Simulation summary

Task: estimate the Hartree-Fock result for the V_P^{0} defect in Al2PAs [Pca2_1] (32-atom cell) (remark: doubtful).
Answer: calculated widest gap near the Fermi level 5.777 eV